DFT results

When trigonal InAlN$_{2}$ (P3m1) (under biaxial strain of +1.5% in the (0001) plane, other dimensions fixed) is calculated with PBE0, the calculated band gap E$_{g}$ is 2.56 eV. As measured, Al0.5In0.5N (alloy, wurtzite, P63mc) has an optical gap of 2.56 eV (film, sputtered on sapphire, degenerate n-type 10^20-10^21 cm-3, Burstein-Moss shifted).
When LaBrCl2 (Pm) is calculated with PBEsol0, the calculated band gap E$_{g}$ is 5.85 eV.
When tetragonal KIn$_{2}$CSb (P4mm) (under biaxial strain of +3% in the (001) plane, other dimensions fixed) is calculated with r²SCAN, the calculated band gap E$_{g}$ is 0.00 eV.
When Sr2TiN2I2 (I4/mmm) is calculated with r2SCANh, the calculated band gap E$_{g}$ is 0.98 eV.